Computed values

At the r²SCAN+rVV10 level, an unsupported 6-cation-layer (110) slab cleaved from ferroelectric o-Hf0.5Zr0.5O2 (Pca21) ([001] polar axis, Hf and Zr on alternating atomic planes, pristine surfaces) (remark: not checked against measurements; the k-mesh can miss a band edge) shows an average ionization potential of the two surfaces of 5.88 eV, an EA (average of both surfaces) of 1.83 eV and a calculated band gap E_g (counting any surface states) of 4.05 eV.
At the CCSD(T)//ωB97X-D3(BJ) level, the gas-phase dipolar dissociation e⁻ + MoBr(CO) → MoBr⁻ + CO⁺ + e⁻ (remark: not checked against measurements) shows a thermochemical reaction threshold ΔE(0 K) of 14.02 eV.
At the RPBE//r²SCAN+rVV10 level, the etch step (*Ge)(*GeCl)(*Si)SiCl + Cl(g) → (*Ge)(*Si)SiCl2 + *GeCl• (Cl• breaking the Si-Ge dimer bond, from the Si side) on Si0.5Ge0.5(100)-(2×1) with one Cl per dimer atom (1.22 nm² surface cell) (remark: not checked against measurements; one random arrangement of the alloy; without the halogen atom's spin-orbit coupling) shows an adsorption energy of the unreacted molecule (negative = exothermic) of -0.09 eV and an energy of reaction, separated reactants to product of -1.10 eV.
At the HSE06 on r²SCAN geometries level, a Zn atom (bonded to 4 O; 3.88 Å from the defect) at an O vacancy holding one H (charge +1; as H on metal; the missing O was bonded to 1 In and 3 Zn; nearest metals Zn at 1.9 Å, Zn at 1.9 Å, Zn at 1.9 Å, In at 2.4 Å and Zn at 3.4 Å) in amorphous In-Ga-Zn oxide (In:Ga:Zn = 1:1:4) (remark: such values missed their lab check; a learned potential made the glass) shows a ⁶⁷Zn quadrupole coupling C_Q (eQV_zz/h) of 18.7 MHz.
At the r²SCAN-D4/SMD//B3LYP-D4 level, the oxidation by aqueous H2O2 of the Si–Si bond in silicon modeled as a SiH2(OH)–SiH(SiH3)2 cluster (3 additional explicit water molecules, 1 M etchant, stepwise oxidation) (remark: this method missed its lab check; in ωB97M-V/SMD it lies below a neighboring minimum, so is no barrier from that side) shows a ΔG‡(TS1) vs. separated reactants (Si–O formation + H transfer, 25 °C) of 52.7 kJ mol⁻¹.
According to LAK on r²SCAN geometries, the O atom (of those within 4 Å) whose 1s level changes most at an O vacancy holding two H (charge 0) in amorphous In-Ga-Zn oxide (In:Ga:Zn = 10:1:1) (remark: such values missed their lab check; a learned potential made the glass) has a site-averaged magnitude of C_Q for ¹⁷O (4 sites) of 3.27 MHz, a ¹⁷O C_Q magnitude (min of 4 sites) of 1.74 MHz, a maximum magnitude of the ¹⁷O quadrupolar coupling constant C_Q over 4 sites of 5.78 MHz and a variability (1 SD) in the magnitude of the ¹⁷O QCC (C_Q) across 4 sites of 1.89 MHz.
At the PBEsol (partly with r²SCAN force constants) + T-matrix and Boltzmann transport level, lanthanum on the silicon site (La_Si) in 3C-carborundum (F-43m) (neutral charge state with 1 unpaired electron) (remark: the same calculation in r2SCAN missed its lab check; leaves out scattering by the defect's spin or reorientation; may not be converged in the phonon mesh; from a small supercell, whose images affect the defect strongly; sensitive to a small gap between the defect's levels) shows a defect concentration for a 10% reduction in lattice thermal conductivity at room temperature of 6.4e+17 cm^-3 and a defect concentration for a 50% reduction in lattice thermal conductivity at room temperature of 2.2e+19 cm^-3.
At the r²SCAN+rVV10 level, the removal of one surface atom as CF4(g) on F/diamond(100), coverage 11.9 F nm⁻², adsorbed on the clean 2×1 reconstruction with symmetric dimers (1.01 nm² surface cell) (remark: not checked against measurements; an upper bound; r2SCAN+rVV10's magnetism here may be an artefact) shows a ΔE_rem (minimum over sites found, any ligands supplied by the surface) of 7.47 eV.
At the LAK + Landauer transport level, interstitial C at the asymmetric 31° grain boundary (-5 -3 4)/(-3 2 1) in θ-CuAl2 (site ranked 86 of 95 from the most stable by a learned potential, 0.91 solute atoms per nm²) (remark: the same calculation in r2SCAN missed its lab check on pure metals' clean boundaries) shows an increase in resistance-area product over the clean boundary of 0.086 fΩ m², an area-specific resistance of 1.12 fΩ m², a mean electron reflection probability for incidence from the (-5 -3 4) grain of 51.7 %, a mean electron reflection probability for incidence from the (-3 2 1) grain of 50.2 % and a G/A (Landauer) of 0.4553 ×10¹⁵ S/m².
According to r²SCAN+rVV10, the etch step (*N)2(*NH)Si(CF3) + HCl(g) → (*N)2(*NH)SiCl + CHF3(g) (HCl replacing CF3) on β-Si3N4(0001) (NH2: 6.0 nm⁻², NH: 6.0 nm⁻²) (1.50 nm² surface cell) (remark: charges from the smooth valence density) has a q_Bader(reacting Si) at the TS of 2.87 e, a q_Bader(reacting C) at the TS of 1.49 e, a q_Bader(reacting Cl) at the TS of -0.54 e and a q_Bader(reacting H) at the TS of 0.32 e.
According to rev-vdW-DF2//r²SCAN+rVV10, the reaction HfI2* + Cl* + HI(g) → HfI3* + HCl(g) at a top Hf atom (originally bonded to 4 O and 3 Cl) on surface-chlorinated monoclinic HfO2(-111) (Cl coverage: 9.2 atoms/nm²) (1.31 nm² surface cell) (remark: not checked against measurements; includes the strain of a crowded layer; may include a rearrangement of the surface) has a ligand uptake energy (negative = exothermic) of 0.05 eV.
At the r²SCAN+rVV10 level, the reaction C5H7O2* + H2 → Hacac + H* at a full inhibitor layer of acetylacetone (enol) (bound by Hacac + OH* → C5H7O2* + H2O; 3.1 per nm²) on OH-terminated amorphous Ta2O5 (4.7 OH nm⁻²) (1.27 nm² supercell) (remark: one patch of a glass that a learned potential made; the slab has a lower form) shows a d_TS(H–O) of the bond formed in the reaction of 1.27 Å, a d_TS(H–Ta) of the bond formed in the reaction of 1.98 Å, a H-H distance at the transition state, for a bond that the reaction breaks of 0.92 Å, a shorter of the two scissile oxygen–tantalum bond distances at the transition state of 2.05 Å, an oxygen–tantalum distance in the transition state for the longer of the two such bonds broken in the reaction of 3.54 Å and a lower bound for the imaginary normal-mode frequency of the first-order saddle point of 221 1/cm.
According to ωB97M-V//ωB97X-D3(BJ), the gas-phase dissociation Si(vinyl)F → SiF + C2H3 (remark: not checked against measurements) has an energy required to break the bond at T = 0 K of 3.72 eV.
According to r²SCAN+rVV10, a 5-atom Ti cluster on Cu(100) (lowest flat-lying form) has a minimum Ti-Ti interatomic distance in the cluster of 2.58 Å, a shortest bond length to surface Cu of 2.50 Å, a Σq_Bader over the cluster atoms of 3.14 e, a Hirshfeld-partitioned net spin moment on the supported cluster of 3.3 μ_B and a cluster/support interaction energy with the isolated cluster kept at its adsorbed geometry (positive for attraction) of 12.97 eV.
At the ωB97X-D3(BJ) level, gaseous NiO(OH) (name: hydroxooxonickel) shows a shortest central atom–ligand distance d(Ni–O) of 1.663 Å, a longest Ni(center)–O(ligand) distance of 1.747 Å and an O–Ni–O interatomic angle of 175 degrees.
According to r²SCAN+rVV10, a free-standing α-Al2O3(11-20) slab (corundum, R-3c) with 5 cation layers (clean slab, indexed to a 4.8 × 4.8 × 13.0 Å bulk cell) (remark: this method missed its lab check) has a (d_1,2 − d_bulk)/d_bulk for cation planes numbered from the surface (mean over both sides of the slab) of -0.7 % and a (d_2,3 − d_bulk)/d_bulk for cation planes numbered from the surface (mean over both sides of the slab) of 0.3 %.
According to LAK on r²SCAN geometries, a Ga atom (bonded to 4 O; 3.02 Å from the defect) at an O vacancy (charge +2; the missing O was bonded to 2 In and 2 Ga; nearest metals In at 2.3 Å, Ga at 2.5 Å, In at 2.6 Å, Ga at 3.0 Å and Ga at 3.3 Å) in amorphous InGaZnO4 of low density (5.53 g/cm³) (remark: such values missed their lab check; a learned potential made the glass) has a ⁷¹Ga quadrupole coupling constant (C_Q) of 21.8 MHz.
According to PBEsol + Boltzmann transport, single Ta adsorbate per surface cell on the (110) surface of CsCl-type RhAl (periodic surface cell of 100 Å²) (remark: the same calculation in r2SCAN missed its lab check on pure metals; a wider cell would probably scatter more) has a diffusivity of surface scattering, 1 - p (0 if perfectly specular) of 0.337, a direction-averaged (ρ − ρ_bulk)·d per surface of a thick film of 9.34 μΩ cm nm, a resistivity size-effect coefficient per surface, Δρ × t, thick-film limit, transport along [001] of 12.32 μΩ cm nm, a resistivity size-effect coefficient per surface, Δρ × t, thick-film limit, transport along [1-10] of 6.36 μΩ cm nm, a defect cross-section for diffuse scattering of 23.6 Å² and a defect contribution to resistivity times film thickness, relative to the clean surface and normalized to 1 defect/nm² of 6.54 μΩ cm nm.
At the r2SCAN level, aluminium arsenide (F-43m) (tensile loading in the [110] direction, uniaxial stress state) shows a volume strain ε_V in tension at ε = 28.1% of 5.9 %, a volume strain ε_V in tension at ε = 28.7% of 5.4 %, a volume strain ε_V in tension at ε = 29.4% of 5.0 %, a volume strain ε_V in tension at ε = 30% of 4.6 % and a volume strain ε_V in tension at ε = 31.2% of 3.0 %.
At the RPBE level, an isolated Rh adatom at an Mg-alloyed B-type step edge on Rh(111) (Mg in alternate edge sites) (remark: the same calculation in r2SCAN+rVV10 missed its lab check on metal adatoms; the adatom is metastable, as it's lower once it enters or rearranges the surface; the added element's arrangement is assumed) shows a ΔE_ads at the bottom of the step, from the free atom (negative for exothermic adsorption) of -4.387 eV.
According to CCSD(T)//PBE0-D3(BJ), the gas-phase reaction GeCpMe3 → GeCpMe2 + Me has a BDE_298 of 336.0 kJ mol⁻¹.
At the transition-state theory on rev-vdW-DF2//r²SCAN+rVV10 level, the reaction MoO2Cl2 → MoO2Cl* + Cl* at a full inhibitor layer of butylphosphonic acid (bound by BuPO3H2 → PC4H10O3* + ½ H2; 5.4 per nm²) on clean (110) surface of tungsten (cell footprint 1.48 nm², gas pressure set to 10 Pa) (remark: not checked against measurements; an inhibitor lifts off the surface, over an unknown barrier; from a constrained structure, not a true saddle; includes a rearrangement of the surface; the adsorbed precursor is ionized, so this holds only at about one per cell; the inhibitors move aside, over an unknown barrier; the top may be a constrained point on the way into the layer; with estimated vibrations) shows a log k (base 10, k in s⁻¹) for the surface reaction from the adsorbed state at 400 °C of 0.1.
According to rev-vdW-DF2, the band of the twist of GeH2 bonded to two Si (mixed with the wag of GeH2 bonded to two Si; one mode per cell) at the reacting site before the step H* + H* → H2(g) (with one atom from each of two neighbouring top atoms that aren't dimerised (SiH-H and GeH-H); each site atom also has an outer H) on Si(001)-(2×1):H surface (cell area 2.4 nm²) has a harmonic vibrational frequency of 549 1/cm.
According to r²SCAN+rVV10 + spin-orbit coupling, intralayer interstitial W in free-standing monolayer WS2 (2H phase) (remark: the same atoms are lower as another defect; such values missed their lab check) has a transition level ε(+1/0) measured from the VBM of -0.17 eV, a donor ionization energy (+1/0) of 1.88 eV, a charge-state transition energy E(+1/0) on the absolute vacuum scale of -5.89 eV, an acceptor ionization energy (0/-1) of 2.00 eV, a transition level ε(0/-1) measured down from the CBM of -0.29 eV and a charge-state transition energy E(0/-1) on the absolute vacuum scale of -3.72 eV.
At the r²SCAN on r²SCAN+rVV10 geometries level, a surface Ir atom (bonded to H and 9 Ir, and to Si of the adsorbate; 1.1 Å below the adsorbate-free surface's top heavy atom; one of 2 alike) beside reacted SiH3(NiPr2) (split into C6H14NSi (on Ir and O), 2 × H (on Ir) and OH (with O from the slab, with no bond to the surface)) on Ir(111) surface with a 1/4 ML (2×2) oxygen overlayer in fcc hollow sites (areal coverage of 0.98 per square nanometer) (remark: other products may be lower) shows an initial-state Bader charge of Ir (no core hole) of -0.35 e, a net Bader charge of the core-ionized iridium atom, core-hole charge included of -0.48 e and a max–min spread in initial-state Ir 4f7/2 chemical shifts among like atoms of 0.20 eV.
According to r²SCAN+rVV10, the reaction Si-O + HF → Si-F + H-O of one molecule with one Si-O bond in bond-switching model of amorphous SiO2 at normal density (for cleavage of one 1.64 Å bond selected for a low transition-state energy, where the attacked Si has 4 O neighbors and the departing O has 2 Si neighbors, with an Si–O–Si angle of 129°) (remark: this method missed its lab check on reaction energies; the glass is a bond-switching model) has an E(product) − E(empty glass) − E(free molecule) of -0.36 eV.
According to RPBE ΔSCF on r²SCAN+rVV10 geometries, a C atom (in C8H10O2Ru; bonded to 3 H and C; one of 2 alike) of the adsorbed product of the step Ru(dmbd)(CO)3 → Ru(dmbd)(CO)2* + CO* (dmbd = 2,3-dimethylbutadiene) on 0.25 ML O(hcp)/Ru(0001)-(2×2) (areal coverage of 0.99 per square nanometer) (remark: not checked against measurements; the product may have lower forms) has a core-level C 1s binding-energy shift (relative to C bonded to 3 H and C in gaseous Ru(dmbd)(CO)3, after adding the adsorbate-free surface's work function) of -1.34 eV.
According to PBE0-D3(BJ)//ωB97X-D3(BJ), the gas-phase dissociative ionization e⁻ + GaMe2(StBu) → GaMe(StBu) + CH3⁺ + 2 e⁻ (remark: not checked against measurements) has a thermochemical reaction threshold ΔE(0 K) of 13.02 eV.
According to rev-vdW-DF2, the reaction MoO2(CH3C(O)CHC(CH2)O)(acac)* → MoO2(acac)* + CH3C(O)CHC(CH2)O* on Mo(321) (acac: acetylacetonate) (remark: this method puts whole depositions too far uphill) has a ΔE_r (each adsorbed species calculated separately) of -1.07 eV.
At the HSE06 on r²SCAN geometries level, an In atom (bonded to 5 O; 3.50 Å from the defect) at interstitial H (charge -1; as a hydroxyl; nearest metals In at 2.5 Å, Zn at 2.6 Å, In at 2.7 Å, In at 2.7 Å and In at 3.0 Å) in amorphous oxide with a metal composition of In:Ga:Zn = 4:1:1 (remark: such values missed their lab check, which had only other elements; a learned potential made the glass; it may ionize in a larger cell; metals trap two of the electrons, and in HSE06 such forms are almost never as stable as charge +1) shows a ¹¹⁵In nuclear quadrupole coupling constant (C_Q) of 263 MHz.
According to HSE06, an interstitial molybdenum atom (Mo_i) in zinc-blende aluminium antimonide (remark: a lower state may be missing; a charge may not be stable; this method missed its lab check) has a most positive thermodynamically stable charge state of 2 e.
At the PBEsol level, Se on O's site in β-Ga2O3 (C2/m) (threefold (two octahedral Ga neighbors) O site, neutral) shows a smallest eigenvalue of the on-site force-constant matrix of Se of 11.2 eV/Å², an on-site IFC of Se (intermediate axis) of 12.9 eV/Å² and a largest eigenvalue of the on-site force-constant matrix of Se of 21.7 eV/Å².